Calculated properties

We ran r2SCAN on calcium arsenate (Ca₃(AsO₄)₂) (space group No. 15) and found that its shear modulus is 43 GPa and its Young's modulus is 112 GPa.
When indium arsenide (InAs) (space group No. 136) is calculated with r2SCAN, the shear modulus is 14 GPa and the Young's modulus is 39 GPa. Experiment gives InAs (F-43m) a shear modulus of 28 GPa and a Young's modulus of 74 GPa.
We ran r2SCAN+rVV10 on Sr2IrBe (space group R3m) and found that its shear modulus is 12 GPa and its Young's modulus is 33 GPa.
When CuNiZrTe₂ (space group No. 156) is calculated with r2SCAN+rVV10, the shear modulus is 28 GPa and the Young's modulus is 74 GPa.
We ran r2SCAN on ThSn₂O₄ (space group No. 139) and found that its shear modulus is 38 GPa and its Young's modulus is 92 GPa.
When Ca₂MgTe₃ (space group No. 12) is calculated with r2SCAN+rVV10, the shear modulus is 28 GPa and the Young's modulus is 69 GPa.
We ran r2SCAN+U on GaMoO₃ (space group No. 15) and found that its shear modulus is 42 GPa and its Young's modulus is 116 GPa.
We ran r2SCAN+rVV10 on CsBi₂CuSe₄ (space group No. 36) and found that its shear modulus is 16 GPa and its Young's modulus is 42 GPa.